According to transition-state theory on r2SCAN+rVV10 (no better than guessing on published processes), the initial uptake of MoCl5 after the inhibitor pyrrole (100 Pa; a layer with a one-molecule gap in each cell wherever it stays) on Mo(110) (clean) vs. a-SiO2 (4.1 OH nm⁻²) (10 Pa precursor partial pressure) (remark: this method missed its lab check on sticking probabilities; first steps on ideal surfaces, not a film's selectivity; one patch of a glass that a learned potential made; the slab has a lower form; this approach missed its lab check on selectivity; uptake on Mo(110) is rough; uptake on SiO2 is rough) has a log10 of the relative uptake rate on Mo(110) versus SiO2 at 250 °C of 1.0, a log10 of the relative uptake rate on Mo(110) versus SiO2 at 400 °C of 1.8 and a log10 of the relative uptake rate on Mo(110) versus SiO2 at 550 °C of 2.2.